Ca2Mg2P3 in C2/m, (10-1) surface | r2SCAN meta-GGA | γ$_{surf}$ 0.68 J m-2
Cu2C3S3 in P-1, (111) surface | r2SCAN meta-GGA | γ$_{surf}$ 0.16 J m-2
Ac$_{3}$InS$_{6}$(021) surface in Cmc2$_{1}$ | r²SCAN+rVV10 | γ$_{surf}$ 0.74 J m-2
ScMgAl$_{2}$(101) surface in P4/mmm | r2SCAN meta-GGA | γ$_{surf}$ 1.48 J m-2
fcc Ca(331) surface | r²SCAN+rVV10 | γ$_{surf}$ 0.63 J m-2
ordered ZnSnAs$_{1.5}$P$_{0.5}$(11$\bar{1}$) surface in C2 | r2SCAN meta-GGA | γ$_{surf}$ 0.70 J m-2
Ac4AsTe3 in Cmmm, (010) surface | r2SCAN meta-GGA | γ$_{surf}$ 0.51 J m-2
Mg2ZnAs2 in Ibca, (010) surface | r²SCAN+rVV10 | γ$_{surf}$ 1.08 J m-2
HfTiIr(011) surface in Imma | r2SCAN meta-GGA | γ$_{surf}$ 2.52 J m-2
ordered ZnTe$_{0.25}$Se$_{0.75}$(331) surface in P$\bar{4}$3m | r²SCAN+rVV10 | γ$_{surf}$ 0.64 J m-2
spinel Y$_{2}$CdS$_{4}$(310) surface | r2SCAN meta-GGA | γ$_{surf}$ 0.74 J m-2
B32PN31 in Imm2, (010) surface | r²SCAN+rVV10 | γ$_{surf}$ 0.04 J m-2
wolframite-type FeNbO$_{4}$(111) surface | r2SCAN meta-GGA | γ$_{surf}$ 0.94 J m-2
MgHf3N in Cmcm, (041) surface | r2SCAN meta-GGA | γ$_{surf}$ 1.71 J m-2
TiTaN(01$\bar{1}$1) surface in P3m1 | r2SCAN meta-GGA | γ$_{surf}$ 2.24 J m-2
Ni$_{3}$Te$_{2}$(100) surface in P2$_{1}$/m, no spin | r2SCAN meta-GGA | γ$_{surf}$ 0.29 J m-2
Sr$_{3}$Ga$_{2}$O$_{6}$(10$\bar{1}$1) surface in R$\bar{3}$ | r²SCAN+rVV10 (remark: perhaps lowered by a distortion) | γ$_{surf}$ 1.15 J m-2
Ca3Ag3Ga8 in Immm, (013) surface | r2SCAN meta-GGA | γ$_{surf}$ 0.99 J m-2
VMo4Si3 in I4/mcm, (112) surface | r2SCAN meta-GGA | γ$_{surf}$ 2.59 J m-2
Hf2ZrO in Cc, (31-1) surface | r²SCAN+rVV10 | γ$_{surf}$ 2.28 J m-2
ordered Sb$_{2}$Te$_{1.5}$Se$_{1.5}$(0001) surface in R3m, another cut | r²SCAN+rVV10 | γ$_{surf}$ 0.17 J m-2
Cu$_{2}$CdIn$_{2}$Se$_{5}$(100) surface in Cm | r²SCAN+rVV10 | γ$_{surf}$ 0.65 J m-2
ReFe$_{15}$Pt$_{40}$(010) surface in P1 | r2SCAN meta-GGA | γ$_{surf}$ 2.00 J m-2
CaGa5 in P6/mmm, (21-32) surface | DFT-LDA | γ$_{surf}$ 0.63 J m-2